Simulation summary

Calculations on Sn₄Bi₂P (tin bismuth phosphide) (space group R-3m) with LDA yield a density of states within about 0.4 eV of the Fermi level of 0.437 states/eV per atom.

With PBEsol, we obtain for Ag substituting for Rh (site 4 of 5) in Rh5Co7 (space group P3m1) (6.67% Ag) a lattice constant a of 2.601 Å, a lattice constant c of 24.70 Å, a mean distance from the doped site to its 12 nearest neighbours of 2.620 Å and a change in volume per atom of 0.669 %.

Calculations on lithium disulfide (LiS) (space group Fmmm) with PBEsol yield a volume of 20 Å³/atom.

With PBEsol, we obtain for a slab cut parallel to the (10-10) plane of Ti₄Nb₃Pt₂ intermetallic (≈8-Å-thick layer with the outermost Pt substituted by Au, indices in the ordered crystal's lattice basis) a work function of 4.0 eV.

With r2SCAN+D3(BJ), we obtain for an In-on-Al substitution (In_Al) (site 2 of 4) in kyanite (Al₂SiO₅) (1 of 8 replaced) (remark: doubtful: the cell isn't fully relaxed) a calculated widest gap near the Fermi level of 5.841 eV and a calculated gap between filled and empty levels of 5.841 eV. Experimentally, undoped Al2SiO5 (kyanite, P-1) has a band gap of 9.4 eV (300 K, normal-incidence specular reflectance).

With PBEsol, we obtain for a (10-10)-oriented surface of Rb₂LiTiCl₆ (rubidium lithium titanium chloride) (space group P-3m1) (18.1 Å slab) a work function of 3.4 eV.

With HSE06, we obtain for a Sc-on-Ta substitution (Sc_Ta) in C15 TaV₂ (space group Fd-3m) (1 of 8 replaced) a substitution energy of 1.9 eV.

With PBEsol, we obtain for ordered AlP₀.₅As₀.₂₅Sb₀.₂₅ (space group P3m1) a mean electron mass of 0.36 m_e.

With rMS-RPBEl, we obtain for an In-on-Tl substitution (In_Tl) in Hf₂TlC (hafnium thallium carbide) (space group P6₃/mmc) (1 of 8 replaced) a density of states within about 0.4 eV of the Fermi level of 0.255 states/eV per atom.

Calculations on Sn₃TeO₄Br₂ (space group Amm2) with PBEsol yield a hole mass (harmonic mean over directions) of 0.628 m_e, a shear modulus (Hill average) of 26.27 GPa, a Young's modulus (Hill average) of 66.69 GPa, a highest zone-centre vibration of the computed cell of 547.4 cm⁻¹, a Poisson's ratio (Hill average) of 0.269 and a longitudinal speed of sound in a polycrystal of 3.652 km/s.

Calculations on a P-on-C substitution (P_C) in BaCF (space group C2/m) (1 of 8 replaced) with r2SCAN+D4 yield a net spin moment of the cell of 1 μB and a largest spin moment on one atom of 0.221 μB.

With SG4, we obtain for the Li₂SrAsH (1 0 0) surface (space group Cmcm) (6.3 Å slab) a surface energy of 0.8 J/m2.

Calculations on Ti₂GaC (titanium gallium carbide) (space group R3m) with PBEsol yield a bulk modulus of 149 GPa.

With PBEsol, we obtain for Ag₂NiGaF₈ (silver nickel gallium fluoride) (space group Cmmm) a density of states within about 0.4 eV of the Fermi level of 0.496 states/eV per atom, a spin polarisation near the Fermi level of 0.33 % and a largest spin moment on one atom of 1.109 μB.

With PBEsol, we obtain for a (11-20)-oriented surface of HgBiAs (mercury bismuth arsenide) (space group R3m) (4.0 Å slab) a surface energy of 0.4 J/m2.

Calculations on a (0 0 1)-oriented surface of In₆GaSn₂ intermetallic (space group C2/m) (10.1 Å slab) with PBEsol yield a density of states within about 0.2 eV of the Fermi level of 0.394 states/eV per atom.